Relaxed structures from a DFT study of Ge on In's site at the P core of the 30° Shockley partial in InP (F-43m)

They can include metastable forms and reference structures, such as a clean host or a free molecule. Learned potentials proposed many of the starting structures, and made any amorphous part.

The defect in the dipole's cell (GeIn287P288, charge -1), relaxed in r2SCAN:
576
Lattice="22.3452 -20.4671 0.9988 21.172 20.4671 -0.9253 0 0 16.707" pbc="T T T"
P 13.009 9.787 -0.411
In 27.552 7.229 -0.252
In 15.437 10.63 -0.277
In 29.911 10.667 -0.333
P 17.901 6.394 -0.232
P 25.147 6.378 -0.194
In 20.319 7.235 -0.193
P 20.296 9.791 -0.203
P 27.518 9.785 -0.248
In 22.71 10.645 -0.195
P 15.471 13.192 -0.247
In 17.896 14.043 -0.165
In 25.131 14.072 -0.177
In 25.221 3.822 -0.138
P 22.722 13.203 -0.148
P 17.97 16.6 -0.067
P 25.182 16.631 -0.081
In 20.396 17.469 -0.04
P 13.532 -0.465 0.054
In 13.534 -3.014 0.248
In 27.999 -2.983 0.229
P 32.977 -3.746 0.367
In 11.178 -6.529 0.477
In 32.951 -6.327 0.482
P 11.213 -4.021 0.464
P 8.741 -7.26 0.637
In 6.406 -2.918 0.816
In 35.417 -2.93 0.853
P 42.958 -0.44 1.117
In 4.211 0.444 1.107
P 6.614 -0.358 1.15
In 40.566 0.424 1.177
P 35.618 -0.397 1.287
P 4.414 3 1.27
P 9.905 -0.553 1.362
In 6.882 3.752 1.354
P 6.935 6.333 1.439
In 35.925 3.887 1.522
P 35.969 6.438 1.559
In 9.361 7.179 1.611
P 11.885 2.898 1.71
P 33.52 3.129 1.692
In 31.147 7.297 1.706
P 31.131 9.843 1.736
In 11.794 10.661 1.661
In 14.283 3.813 1.832
P 14.242 6.374 1.754
P 28.764 6.391 1.83
In 16.664 7.224 1.846
P 16.655 9.783 1.822
In 26.32 10.648 1.847
P 19.186 2.978 1.943
In 28.827 3.83 1.889
P 21.53 6.381 1.902
In 23.941 7.232 1.894
P 23.913 9.789 1.889
In 19.075 10.632 1.883
P 19.096 13.191 1.927
P 26.322 13.203 1.893
In 21.512 14.048 1.947
P 31.265 -0.456 1.977
In 12.173 0.349 2.041
P 26.429 2.97 1.955
In 21.598 3.824 1.962
P 21.57 16.604 2.046
In 23.982 17.479 2.026
P 24.178 -0.443 2.1
In 19.343 0.428 2.116
In 26.578 0.415 2.066
P 21.931 -3.838 2.248
P 16.945 -0.423 2.155
P 19.529 -17.483 2.304
In 21.938 -16.621 2.26
P 22.007 -14.062 2.338
In 24.426 -13.214 2.346
P 19.585 -7.237 2.344
In 21.997 -6.393 2.33
In 17.092 -2.977 2.274
In 24.344 -2.995 2.26
In 33.507 0.662 2.335
In 17.201 -13.192 2.398
P 24.448 -10.654 2.369
P 17.204 -10.638 2.42
In 19.611 -9.793 2.371
In 26.873 -9.819 2.416
P 26.861 -7.257 2.379
In 14.749 -6.389 2.429
P 14.699 -3.835 2.37
P 29.235 -3.844 2.351
In 31.654 -2.954 2.392
In 9.955 -2.933 2.41
In 29.282 -6.403 2.455
P 31.73 -10.705 2.557
In 12.375 -9.804 2.563
P 12.356 -7.256 2.597
P 34.164 -7.227 2.598
In 7.548 -6.387 2.737
In 36.598 -6.404 2.829
P 7.595 -3.843 2.836
P 36.659 -3.844 2.924
In 39.107 -3.011 3.026
P 2.957 -0.433 3.14
Ge 8.081 0.216 3.126
P 39.368 -0.461 3.247
In 0.578 0.436 3.174
In 36.978 0.371 3.357
P 8.081 2.74 3.41
P 37.096 2.956 3.574
In 10.52 3.645 3.723
P 10.565 6.252 3.718
In 34.774 7.273 3.664
In 32.379 3.99 3.808
P 32.344 6.519 3.798
In 12.978 7.181 3.822
P 12.998 9.763 3.767
In 29.929 10.673 3.837
P 17.888 6.372 3.945
In 27.559 7.245 3.92
P 27.529 9.8 3.925
In 15.423 10.624 3.9
P 15.453 13.19 3.93
P 15.522 2.968 3.953
P 30.036 2.968 3.964
In 17.947 3.814 4.016
In 25.219 3.825 4.035
P 25.155 6.383 3.979
In 20.307 7.222 3.984
P 20.289 9.78 3.972
In 22.703 10.638 3.98
P 22.719 13.196 4.025
In 17.879 14.037 4.016
In 25.129 14.066 3.993
In 30.124 0.388 4.104
P 22.818 2.971 4.057
P 17.942 16.596 4.123
P 25.188 16.624 4.088
In 20.363 17.466 4.141
P 27.735 -0.454 4.191
P 20.584 -0.437 4.189
In 15.633 0.42 4.197
In 22.977 0.418 4.178
P 23.124 -17.473 4.349
In 20.719 -2.99 4.329
P 13.195 -0.432 4.295
In 18.316 -16.63 4.401
In 25.549 -16.615 4.357
P 25.629 -14.056 4.439
In 20.798 -13.211 4.431
P 23.211 -7.246 4.426
In 18.378 -6.393 4.434
P 25.568 -3.852 4.368
P 18.318 -3.839 4.354
In 13.462 -2.978 4.442
In 27.986 -2.998 4.413
P 18.39 -14.067 4.473
In 28.064 -13.233 4.502
P 20.815 -10.65 4.457
P 28.096 -10.665 4.515
In 16.002 -9.795 4.517
In 23.23 -9.804 4.453
P 15.976 -7.244 4.498
In 25.632 -6.409 4.455
P 32.991 -3.735 4.541
P 13.603 -10.651 4.615
In 30.522 -9.81 4.623
P 30.535 -7.234 4.563
In 11.109 -6.319 4.647
P 11.037 -3.731 4.626
In 32.954 -6.32 4.656
P 8.738 -7.244 4.808
In 6.414 -2.917 4.936
In 35.457 -2.973 5.024
P 6.561 -0.357 5.059
In 33.593 0.655 5.133
In 4.163 0.436 5.239
P 42.874 -0.441 5.312
In 40.486 0.425 5.384
P 4.407 2.991 5.443
P 35.836 -0.474 5.49
In 6.873 3.762 5.459
P 6.928 6.34 5.587
In 35.951 3.893 5.679
P 35.979 6.442 5.738
In 9.356 7.178 5.771
In 11.791 10.66 5.833
P 11.823 2.878 5.903
P 33.563 3.106 5.865
P 14.223 6.349 5.935
In 31.141 7.305 5.905
P 31.129 9.847 5.917
In 14.256 3.782 6.013
In 28.816 3.834 6.03
P 28.759 6.394 6.002
In 16.65 7.208 6.019
P 16.646 9.77 5.995
In 26.314 10.629 6.022
P 19.191 2.974 6.115
P 26.42 2.97 6.127
In 21.602 3.82 6.137
P 21.529 6.375 6.076
In 23.94 7.223 6.067
P 23.906 9.779 6.064
In 19.068 10.622 6.056
P 19.092 13.18 6.098
P 26.302 13.182 6.071
In 21.506 14.042 6.117
P 16.962 -0.437 6.242
P 31.47 -0.384 6.18
In 19.356 0.422 6.246
P 21.562 16.598 6.212
In 23.971 17.474 6.183
P 24.154 -0.448 6.289
In 26.542 0.415 6.265
In 21.916 -16.616 6.44
P 21.929 -3.841 6.431
In 17.098 -2.988 6.428
In 24.341 -2.999 6.441
P 19.506 -17.482 6.483
P 21.999 -14.057 6.517
In 24.417 -13.203 6.523
P 24.448 -10.644 6.546
P 19.585 -7.239 6.526
In 21.997 -6.396 6.51
P 14.709 -3.858 6.497
P 29.262 -3.821 6.524
In 12.075 0.388 6.502
In 17.209 -13.19 6.573
P 17.206 -10.636 6.601
In 19.614 -9.794 6.55
In 26.874 -9.809 6.593
P 26.87 -7.246 6.555
In 14.757 -6.41 6.584
In 29.294 -6.386 6.63
In 31.683 -2.91 6.567
P 31.727 -10.707 6.728
In 12.375 -9.813 6.693
P 12.356 -7.265 6.672
P 34.16 -7.229 6.774
In 7.526 -6.425 6.909
In 9.925 -3.087 6.872
In 36.593 -6.409 7.018
P 7.52 -3.88 7.004
P 36.644 -3.85 7.132
In 39.083 -2.996 7.217
P 2.923 -0.435 7.286
In 0.552 0.439 7.33
In 7.619 0.429 7.252
P 39.304 -0.444 7.476
In 36.914 0.451 7.613
P 8.075 2.949 7.598
P 9.902 -0.621 7.719
P 37.095 3.007 7.766
In 34.763 7.279 7.837
In 10.547 3.726 7.928
P 10.57 6.31 7.897
P 13.004 9.782 7.943
In 32.365 3.906 7.957
P 32.352 6.461 7.965
In 12.99 7.206 8.001
In 29.909 10.655 8.016
P 15.551 2.971 8.122
P 29.999 3.001 8.129
P 17.894 6.385 8.118
In 27.551 7.223 8.1
P 20.285 9.781 8.148
P 27.516 9.779 8.103
In 15.432 10.625 8.076
P 15.465 13.187 8.107
In 30.18 0.453 8.21
P 22.815 2.966 8.236
In 17.964 3.831 8.184
In 25.221 3.819 8.215
P 25.145 6.375 8.158
In 20.313 7.225 8.158
In 22.699 10.63 8.156
P 22.7 13.185 8.201
In 17.889 14.038 8.189
In 25.108 14.039 8.169
P 27.787 -0.437 8.338
In 15.85 0.435 8.348
P 17.959 16.596 8.289
P 25.13 16.591 8.261
In 20.381 17.467 8.319
P 13.512 -0.489 8.425
P 20.542 -0.435 8.367
In 22.945 0.412 8.362
P 23.119 -17.471 8.52
In 25.543 -16.606 8.523
P 18.301 -3.836 8.53
P 25.58 -3.843 8.543
In 20.706 -2.987 8.505
In 18.325 -16.619 8.589
P 25.625 -14.051 8.613
In 20.801 -13.206 8.614
P 20.82 -10.647 8.636
In 23.234 -9.8 8.634
P 23.218 -7.242 8.603
In 18.367 -6.392 8.611
In 25.638 -6.401 8.631
In 13.547 -3.042 8.61
In 27.999 -2.983 8.582
P 18.392 -14.058 8.655
In 28.064 -13.241 8.668
P 28.094 -10.671 8.689
In 15.988 -9.798 8.695
P 15.961 -7.243 8.676
P 30.532 -7.237 8.739
P 32.977 -3.745 8.721
P 13.578 -10.633 8.786
In 30.52 -9.814 8.797
In 11.177 -6.564 8.817
In 32.951 -6.327 8.834
P 11.223 -4.05 8.802
P 8.735 -7.271 8.977
In 6.349 -3.004 9.113
In 35.418 -2.929 9.209
P 6.38 -0.445 9.286
In 4.047 0.468 9.401
P 42.925 -0.443 9.504
In 40.542 0.425 9.549
P 35.623 -0.397 9.647
P 4.4 3.006 9.618
In 6.86 3.823 9.675
P 6.921 6.383 9.783
In 35.925 3.887 9.877
P 35.969 6.438 9.913
P 9.966 -0.637 9.967
P 33.519 3.128 10.047
In 9.361 7.198 9.962
In 11.796 10.669 10.013
P 11.893 2.919 10.053
P 14.246 6.38 10.107
In 31.145 7.294 10.06
P 31.128 9.84 10.09
In 14.303 3.82 10.182
In 28.827 3.828 10.242
P 28.762 6.388 10.184
In 16.669 7.226 10.198
In 23.939 7.226 10.247
P 16.656 9.785 10.175
P 23.907 9.782 10.241
In 19.076 10.632 10.236
In 26.315 10.632 10.199
P 26.31 13.187 10.242
P 31.266 -0.455 10.331
P 19.188 2.976 10.292
P 26.428 2.969 10.308
In 21.6 3.822 10.314
P 21.528 6.378 10.253
P 19.095 13.19 10.28
In 21.511 14.046 10.301
In 12.247 0.402 10.432
In 26.578 0.414 10.418
P 21.569 16.603 10.4
In 23.981 17.472 10.378
P 16.964 -0.432 10.489
P 24.179 -0.444 10.45
In 19.358 0.426 10.459
In 21.926 -16.616 10.621
P 21.932 -3.839 10.601
In 17.109 -2.985 10.622
In 24.345 -2.996 10.613
P 19.519 -17.481 10.663
P 22.002 -14.058 10.697
In 24.42 -13.208 10.707
P 24.446 -10.649 10.727
In 19.612 -9.795 10.725
P 26.86 -7.255 10.733
P 19.586 -7.239 10.698
In 21.998 -6.394 10.684
P 14.721 -3.859 10.717
P 29.234 -3.844 10.704
In 31.653 -2.954 10.745
In 33.509 0.661 10.691
In 17.201 -13.194 10.753
P 17.203 -10.64 10.774
In 26.871 -9.817 10.769
In 14.76 -6.412 10.777
In 29.282 -6.402 10.808
In 9.965 -3.108 10.791
P 31.729 -10.691 10.909
In 12.379 -9.83 10.907
P 12.368 -7.286 10.931
P 34.165 -7.221 10.951
In 7.539 -6.426 11.083
In 36.6 -6.401 11.184
P 7.563 -3.877 11.152
In 7.821 0.419 11.21
P 36.66 -3.841 11.28
In 39.108 -3.01 11.387
P 2.964 -0.438 11.509
In 0.58 0.436 11.548
P 39.368 -0.461 11.626
In 36.978 0.373 11.723
P 8.143 2.926 11.747
P 37.094 2.959 11.932
In 34.774 7.271 12.019
In 10.606 3.722 12.092
P 10.589 6.309 12.07
P 13.01 9.787 12.12
In 32.378 3.991 12.162
P 32.343 6.52 12.152
In 13.004 7.212 12.179
In 29.925 10.671 12.194
P 15.539 2.973 12.305
P 30.035 2.968 12.318
P 17.895 6.378 12.298
P 25.154 6.382 12.333
In 20.313 7.226 12.337
In 27.558 7.242 12.274
P 20.292 9.784 12.325
P 27.525 9.798 12.28
In 15.435 10.638 12.254
In 22.706 10.638 12.334
P 15.462 13.202 12.285
In 25.132 14.058 12.347
P 22.818 2.971 12.411
In 17.961 3.821 12.367
In 25.219 3.825 12.388
P 22.722 13.197 12.377
In 17.889 14.044 12.372
P 25.197 16.617 12.435
P 27.732 -0.454 12.545
P 20.588 -0.436 12.539
In 15.699 0.425 12.541
In 22.98 0.419 12.53
In 30.122 0.387 12.458
P 17.956 16.602 12.48
In 20.381 17.469 12.503
P 13.284 -0.452 12.619
P 23.128 -17.472 12.703
In 25.553 -16.614 12.715
P 25.567 -3.852 12.723
P 18.322 -3.84 12.71
In 20.723 -2.988 12.683
In 18.314 -16.629 12.761
P 18.388 -14.065 12.832
P 25.63 -14.055 12.797
In 20.797 -13.21 12.792
P 20.814 -10.649 12.815
In 23.229 -9.802 12.812
P 23.21 -7.244 12.782
In 18.379 -6.394 12.788
In 25.632 -6.41 12.811
In 13.493 -3.003 12.786
In 27.985 -2.998 12.767
In 28.059 -13.22 12.866
P 28.095 -10.655 12.872
In 16.002 -9.8 12.873
P 15.978 -7.249 12.856
P 30.536 -7.229 12.917
P 32.99 -3.732 12.895
P 13.601 -10.654 12.972
In 30.523 -9.804 12.98
In 11.13 -6.391 12.994
In 32.955 -6.316 13.01
P 11.088 -3.817 12.968
P 8.733 -7.245 13.167
In 6.44 -2.984 13.29
In 35.456 -2.972 13.379
P 6.728 -0.43 13.418
In 4.296 0.426 13.538
In 33.589 0.656 13.49
P 42.911 -0.44 13.697
P 35.83 -0.473 13.85
In 40.514 0.425 13.753
P 4.45 2.985 13.783
In 6.9 3.796 13.844
P 6.94 6.364 13.947
In 35.95 3.897 14.036
P 35.976 6.446 14.097
In 9.371 7.194 14.136
P 33.561 3.108 14.22
In 11.797 10.67 14.189
P 11.868 2.899 14.252
P 14.242 6.369 14.288
In 31.139 7.308 14.259
P 16.658 9.785 14.349
P 31.128 9.851 14.274
In 14.287 3.804 14.369
In 28.815 3.835 14.385
P 21.532 6.38 14.431
P 28.758 6.395 14.357
In 16.665 7.224 14.374
In 23.943 7.228 14.422
P 23.909 9.784 14.419
In 19.08 10.633 14.412
In 26.316 10.635 14.379
P 26.307 13.188 14.428
P 31.466 -0.384 14.534
P 19.195 2.979 14.471
P 26.419 2.971 14.482
In 21.606 3.825 14.492
P 19.108 13.192 14.453
In 21.524 14.054 14.475
In 24.017 17.49 14.545
P 16.984 -0.432 14.603
P 24.151 -0.447 14.645
In 19.373 0.428 14.602
In 26.54 0.416 14.62
P 21.599 16.612 14.568
P 19.515 -17.481 14.838
In 21.927 -16.621 14.799
P 21.927 -3.838 14.789
In 17.104 -2.984 14.783
In 24.34 -2.998 14.796
In 12.152 0.388 14.766
P 22.004 -14.06 14.874
In 17.206 -13.187 14.931
In 24.421 -13.206 14.885
P 24.449 -10.646 14.903
In 19.611 -9.791 14.907
P 19.583 -7.235 14.884
P 26.87 -7.247 14.912
In 14.758 -6.409 14.941
In 21.994 -6.393 14.866
P 14.717 -3.857 14.858
P 29.261 -3.821 14.879
In 31.682 -2.91 14.922
P 17.203 -10.633 14.96
In 26.876 -9.811 14.956
P 12.361 -7.272 15.046
In 29.294 -6.386 14.986
P 31.733 -10.694 15.084
In 12.377 -9.817 15.056
P 34.164 -7.221 15.128
In 9.958 -3.135 15.17
In 7.53 -6.414 15.281
In 36.598 -6.404 15.373
P 7.536 -3.868 15.389
P 36.649 -3.846 15.485
In 39.089 -2.995 15.571
P 3.087 -0.421 15.641
In 0.673 0.428 15.684
In 7.752 0.414 15.672
P 10.044 -0.667 15.821
P 39.307 -0.443 15.828
In 36.917 0.453 15.966
P 8.112 2.951 15.954
P 37.097 3.008 16.119
In 34.761 7.286 16.197
In 10.582 3.719 16.289
In 32.363 3.909 16.31
P 10.584 6.308 16.251
P 32.352 6.463 16.319
In 12.997 7.212 16.355
P 15.559 2.982 16.484
P 29.998 3.002 16.483
In 17.968 3.84 16.542
In 30.178 0.454 16.564
P 22.815 2.969 16.592
P 20.539 -0.43 16.732
P 27.785 -0.437 16.692
In 15.861 0.443 16.706
In 22.943 0.414 16.721
P 23.148 -17.476 16.87
In 18.329 -16.619 16.942
In 25.573 -16.625 16.876
P 18.296 -3.829 16.892
P 25.58 -3.843 16.897
In 20.702 -2.983 16.863
P 18.393 -14.058 17.008
P 25.64 -14.065 16.964
In 28.078 -13.254 17.043
In 20.801 -13.206 16.967
P 28.099 -10.68 17.049
P 20.82 -10.647 16.989
In 23.234 -9.799 16.988
P 15.956 -7.234 17.039
P 23.218 -7.241 16.957
In 18.363 -6.386 16.968
In 25.638 -6.4 16.986
In 15.985 -9.789 17.053
P 30.532 -7.238 17.095
P 13.576 -10.625 17.152
In 30.522 -9.815 17.156
